[HSE06] beta-silicon nitride, interstitial Ir atom (Ir_i), charge +2, spin 1/2, about Ci symmetry, nucleus: Si with 4 N at 1.71 to 1.76 Å, 3.51 Å from the atom with the most spin, mean of 2 alike: site spin magnetisation (Voronoi-cell integration) = 0.003 electrons, d-orbital spin population in the atom's PAW sphere = 0.002 electrons
[r2SCAN on HSE06 geometries] diamond cubic silicon, Au-Sb pair (Au_Si–Sb_Si), charge 0, spin 1, about C3v symmetry, nucleus: Si with 4 Si at 2.35 to 2.37 Å, 3.83 Å from the atom with the most spin, mean of 6 alike (remark: the ground state is unsure): site spin magnetisation (Voronoi-cell integration) = 0.039 electrons
[DD-PBE0 on HSE06 geometries] 3C-silicon carbide (space group F-43m), Pt-on-Si substitution (Pt_Si), 3C polytype, charge +1, spin 1/2, about C1 symmetry, nucleus: Si with 4 C at 1.86 to 1.88 Å, 3.12 Å from the atom with the most spin: site spin magnetisation (Voronoi-cell integration) = 0.017 electrons
[r2SCAN on HSE06 geometries] baddeleyite-type hafnium oxide, Si-W pair (Si_Hf–W_Hf), charge -2, spin 1, about C1 symmetry, nucleus: W with 6 O at 2.02 to 2.24 Å, part of the defect and with the most spin (remark: may be spin-contaminated): site spin magnetisation (Voronoi-cell integration) = 2.210 electrons
[HSE06] rutile germanium dioxide (space group P42/mnm), Mo-on-Ge substitution (Mo_Ge), charge +1, spin 1/2, about D2h symmetry, nucleus: Mo with 6 O at 1.92 to 1.94 Å, part of the defect and with the most spin: site spin magnetisation (Voronoi-cell integration) = 0.823 electrons, integrated s spin density inside the atomic PAW sphere = 0.005 electrons, d-orbital spin population in the atom's PAW sphere = 0.776 electrons, f component of the site's PAW-sphere spin magnetisation = 0.002 electrons
[PBEsol on HSE06 geometries] zinc-blende SiGe (space group F-43m), Cd on Si's site, an ordered alloy, charge 0, spin 1, about C3v symmetry, nucleus: Ge with 3 Si at 2.37 Å and 1 Cd at 2.50 Å, 4.21 Å from the atom with the most spin (remark: the ground state is unsure; probably depends on the cell's size): site spin magnetisation (Voronoi-cell integration) = 0.016 electrons
[DD-PBE0 on HSE06 geometries] baddeleyite (zirconia), Ni-on-Zr substitution (Ni_Zr), charge +1, spin 1/2, about C1 symmetry, nucleus: Zr with 7 O at 2.04 to 2.42 Å, 2.42 Å from the atom with the most spin (remark: a lower, rearranged state exists): site spin magnetisation (Voronoi-cell integration) = -0.009 electrons
[PBEsol on HSE06 geometries] cubic gallium arsenide, C-vacancy pair (C_As–V_As), charge +1, spin 1/2, about Cs symmetry, nucleus: Ga with 4 As at 2.45 to 2.48 Å, 4.0 Å from the atom with the most spin, mean of 2 alike (remark: this charge is never the stable one): site spin magnetisation (Voronoi-cell integration) = 0.014 electrons
[r2SCAN on HSE06 geometries] wurtzite AlN (space group P63mc), Hf on Al's site next to interstitial H, charge -1, spin 1/2, about C1 symmetry, nucleus: Al with 4 N at 1.88 to 1.90 Å, 3.2 Å from the atom with the most spin: site spin magnetisation (Voronoi-cell integration) = 0.007 electrons
[HSE06] α-Al2O3 (space group R-3c), F on O's site next to Ge on Al's site, charge +1, spin 1/2, about C1 symmetry, nucleus: F with 3 Al at 1.82 to 2.12 Å, part of the defect, 2.3 Å from the atom with the most spin (remark: this charge is never the stable one): site spin magnetisation (Voronoi-cell integration) = 0.093 electrons, integrated s spin density inside the atomic PAW sphere = 0.009 electrons, p contribution to the site's PAW-sphere spin magnetisation = 0.043 electrons
[HSE06] bixbyite yttrium oxide, Hf-N pair (Hf_Y–N_O), charge +1, spin 1/2, on the Y site with 6 O at a mean 2.28 Å, about C1 symmetry, nucleus: Hf with 5 O at 2.10 to 2.18 Å and 1 N at 2.14 Å, part of the defect, 2.14 Å from the atom with the most spin: site spin magnetisation (Voronoi-cell integration) = -0.016 electrons, integrated s spin density inside the atomic PAW sphere = -0.001 electrons, p contribution to the site's PAW-sphere spin magnetisation = -0.001 electrons, d-orbital spin population in the atom's PAW sphere = -0.016 electrons
[r2SCAN on HSE06 geometries] HZO (space group Pc), F-N pair (F_O–N_O), polar orthorhombic phase, Hf and Zr in alternate (001) planes, charge -1, spin 1/2, on the O site with 1 Hf and 2 Zr at a mean 2.11 Å and the O site with 2 Hf and 2 Zr at a mean 2.19 Å, about C1 symmetry, nucleus: Zr with 7 O at 2.08 to 2.21 Å, 3.31 Å from the atom with the most spin: site spin magnetisation (Voronoi-cell integration) = 0.117 electrons
[DD-PBE0 on HSE06 geometries] zircon-type hafnium silicate, Mn-on-Hf substitution (Mn_Hf), charge +2, spin 5/2, about Cs symmetry, nucleus: Si with 4 O at 1.60 to 1.66 Å, 2.64 Å from the atom with the most spin: site spin magnetisation (Voronoi-cell integration) = 0.004 electrons
[r2SCAN on HSE06 geometries] A-type lanthanum oxide, Hf-vacancy pair (Hf_La–V_La), charge -1, spin 1/2, about C1 symmetry, nucleus: Hf with 6 O at 2.07 to 2.15 Å, part of the defect, 3.37 Å from the atom with the most spin (remark: this charge is never the stable one; not fully relaxed): site spin magnetisation (Voronoi-cell integration) = -0.006 electrons
[HSE06] rutile tin dioxide, Ca-on-Sn substitution (Ca_Sn), charge 0, spin 1, about C2v symmetry, nucleus: Sn with 6 O at 2.04 to 2.07 Å, 4.73 Å from the atom with the most spin, mean of 4 alike: site spin magnetisation (Voronoi-cell integration) = 0.000 electrons, d-orbital spin population in the atom's PAW sphere = 0.001 electrons
[HSE06] alpha-quartz silica, Zr-Cu pair (Zr_Si–Cu_i), charge 0, spin 1/2, about C1 symmetry, nucleus: Cu with 3 O at 2.13 to 2.44 Å and 1 Zr at 2.61 Å, part of the defect and with the most spin (remark: this charge is never the stable one): site spin magnetisation (Voronoi-cell integration) = 0.421 electrons, integrated s spin density inside the atomic PAW sphere = 0.151 electrons, p contribution to the site's PAW-sphere spin magnetisation = 0.023 electrons, d-orbital spin population in the atom's PAW sphere = -0.051 electrons
[r2SCAN on HSE06 geometries] cubic diamond (carbon), substitutional Se atom (Se_C), charge +1, spin 1/2, about Cs symmetry, nucleus: C with 4 C at 1.54 to 1.57 Å, 2.95 Å from the atom with the most spin, mean of 2 alike: site spin magnetisation (Voronoi-cell integration) = 0.013 electrons
[r2SCAN on HSE06 geometries] diamond-cubic germanium, S-O pair (S_Ge–O_i), at the measured lattice, charge +1, spin 1/2, about C1 symmetry, nucleus: Ge with 3 Ge at 2.43 to 2.45 Å, with the most spin: site spin magnetisation (Voronoi-cell integration) = 0.401 electrons
[r2SCAN on HSE06 geometries] zinc-blende GaP (space group F-43m), Au on Ga's site, charge -1, spin 1/2, about Cs symmetry, nucleus: P with 3 Ga at 2.33 to 2.35 Å and 1 Au at 2.42 Å, with the most spin: site spin magnetisation (Voronoi-cell integration) = 0.267 electrons
[HSE06] tetragonal zirconium silicate (space group I41/amd), vacancy-H pair (V_O–H_i), charge -2, spin 1/2, about C1 symmetry, nucleus: Si with 3 O at 1.70 to 1.72 Å, 2.75 Å from the atom with the most spin: site spin magnetisation (Voronoi-cell integration) = 0.056 electrons, integrated s spin density inside the atomic PAW sphere = -0.006 electrons, p contribution to the site's PAW-sphere spin magnetisation = 0.004 electrons, d-orbital spin population in the atom's PAW sphere = 0.010 electrons
[HSE06] zinc-blende indium phosphide, Ge-on-P substitution (Ge_P), charge 0, spin 1/2, about C1 symmetry, nucleus: In with 3 P at 2.56 to 2.58 Å and 1 Ge at 2.58 Å, 2.58 Å from the atom with the most spin (remark: sensitive to the k-mesh): site spin magnetisation (Voronoi-cell integration) = 0.004 electrons, integrated s spin density inside the atomic PAW sphere = -0.003 electrons, p contribution to the site's PAW-sphere spin magnetisation = 0.001 electrons, d-orbital spin population in the atom's PAW sphere = 0.008 electrons
[HSE06] sinoite (disilicon dinitride oxide), Cr-on-Si substitution (Cr_Si), charge -2, spin 2, about C1 symmetry, nucleus: Si with 1 O at 1.63 Å and 3 N at 1.64 to 1.74 Å, 3.04 Å from the atom with the most spin: site spin magnetisation (Voronoi-cell integration) = 0.013 electrons, integrated s spin density inside the atomic PAW sphere = 0.004 electrons, p contribution to the site's PAW-sphere spin magnetisation = 0.005 electrons, d-orbital spin population in the atom's PAW sphere = 0.002 electrons
[DD-PBE0 on HSE06 geometries] alpha-gallium nitride, As-Mn pair (As_N–Mn_Ga), charge +1, spin 3/2, about Cs symmetry, nucleus: Ga with 4 N at 1.93 to 1.95 Å, 3.29 Å from the atom with the most spin, mean of 2 alike: site spin magnetisation (Voronoi-cell integration) = 0.011 electrons
[PBEsol on HSE06 geometries] β-gallium oxide, Fe-Li pair (Fe_Ga–Li_Ga), charge -2, spin 5/2, on the Ga site with 6 O at a mean 2.00 Å and the Ga site with 6 O at a mean 2.00 Å, about C1 symmetry, nucleus: Fe with 6 O at 1.86 to 2.24 Å, part of the defect and with the most spin: site spin magnetisation (Voronoi-cell integration) = 4.017 electrons